Simulation summary

Compound  Case  Method  Remark  (+2/+1) charge transition level above the a-HfO2 VBM [eV]  (+1/0) charge transition level above the a-HfO2 VBM [eV]
O vacancy in the vicinity of the a-SiO2/a-HfO2 interface  5.5 Å into the amorphous SiO2 from interface 1  DFT (r2SCAN)  one site in one model; a metastable level in HSE06; the same calculation in HSE06 missed its lab check  1.14  0.11